DFT results

Task: estimate the RPBE ΔSCF on r2SCAN+rVV10 geometries result for a surface Ru atom (bonded to 9 Ru, and to F of the adsorbate; 1.2 Å below the adsorbate-free surface's top heavy atom; one of 2 alike) beside intact adsorbed HfF4 on (2×2)-O_hcp/Ru(0001) at θ_O = 0.25 (coverage 0.99 per nm²) (remark: its lab check passed, but had no case like this).
Answer: Ru 3d5/2 binding energy (referenced to the Fermi level, calibrated to one measured line) 279.66 eV and Ru 3d5/2 relative binding energy (substrate line set to zero) -0.33 eV